[GGA-PBEsol] polar orthorhombic (Pca21) ZrO₂ with Al on 3.12% of the cation sites and Cl on 1.56% of the anion sites, zero stress, single Zr₃₁AlO₆₃Cl SQS, single domain, axis 1 ∥ long axis, axis 3 ∥ P (fluorite reference) (remark: not checked against measurements): d33 piezoelectric coefficient = -2.8 pm/V, d31 piezoelectric coefficient = -3.8 pm/V, d32 piezoelectric coefficient = -3.2 pm/V, d15 piezoelectric coefficient = -4.5 pm/V, d24 piezoelectric coefficient = 9.2 pm/V, d33,f with in-plane substrate clamping, along c = -4.90 pm/V
[TASK] one C atom replacing Si in the vicinity of the SiO₂/4H-SiC(112̄0) interface, d = 0.6 Å from interface 2 into a-SiO₂, first shell 1 C / 3 O (remark: one site in one model; the same calculation in HSE06 missed its lab check): effective U for charge state +1 = -0.04 eV
[r2SCAN+rVV10] hydroxylated α-Al₂O₃(0001) (15.3 bridging OH nm⁻²), reaction O-H* + Ti(OMe)4 → O-Ti(OMe)3* + MeOH (first ligand exchange), A_cell = 1.37 nm²: ZPE correction to the activation energy relative to the adsorbed state = -0.10 eV, ZPE(TS) − ZPE(separated reactants) = -0.08 eV, zero-point energy correction to the adsorption energy before reaction = 0.02 eV, ΔE_ZPE of reaction, separated products minus separated reactants = -0.03 eV
[r²SCAN] amorphous Ga-Zn mixed oxide with a molar Ga-to-Zn ratio of 1:2, O atom (bonded to 2 Ga and 1 Zn at 1.83 to 2.00 Å) (the higher in coupling of 2 such), undefected host, quenched structure no. 4 (remark: such values missed their lab check; a learned potential made the glass): electric quadrupole coupling constant C_Q of the O-17 nucleus = 5.39 MHz, electric field gradient asymmetry parameter = 0.26
[HSE06 on r2SCAN+rVV10 geometries] wurtzite GaN containing 8.33 at.% indium relative to total cations, (0001) film, biaxial strain ε = 0%, one Ga₄₄In₄N₄₈ quasirandom cell, lowest-lying unconstrained +P to −P path found, 48 f.u. (remark: not checked against measurements): switching barrier E_b = 110.5 meV per formula unit
[rev-vdW-DF2] reaction Al(CH3CH(CH2)CH3)2(hfac)* → Al(CH3CH(CH2)CH3)(hfac)* + CH3CH(CH2)CH3* on Al/Cu-terminated η2-CuAl(001) (axes b < c < a), hfac: hexafluoroacetylacetonate (remark: an earlier saddle may be higher): breaking Al-C bond distance at the TS = 3.02 Å, TS imaginary mode frequency with a frozen slab (absolute value) = 130 cm⁻¹, q_Bader(ads) at the TS = -2.04 e, zero-point vibrational energy correction to the forward reaction barrier = -0.01 eV
[PW6B95-D3(BJ)//ωB97X-D3(BJ)] protonolysis reaction Ta(CH₃)₃Cl₂(g) + HBr(g) → Ta(CH₃)₂BrCl₂(g) + CH₄(g) (remark: the same calculation in ωB97M-V missed its lab check on transition metals' reaction enthalpies): heat of reaction ΔH at 298 K = -159.3 kJ mol⁻¹
[a mean-field microkinetic model on rev-vdW-DF2 (worse than guessing on published processes)] thermal ALD of Ti5Si3 on Si/Ti-terminated Ti5Si3(0001) from TiCpCl3, then Si2Cl6, then H2, doses: 10 Pa for 2 s then 100 Pa for 10 s then 100 Pa for 10 s, with 5 s purges (remark: this model missed its lab check; the model has no sink for the precursor's carbon, so any that stays limits growth; some by-products' volatility is assumed; etching, with solid TiC favoured; that may be false, as this functional puts deposition too far uphill; etching may be this functional's error): net number of Si atoms deposited per unit area per cycle at 300 °C = -0.64 atoms/nm², net number of Ti atoms deposited per unit area per cycle at 300 °C = -1.1 atoms/nm²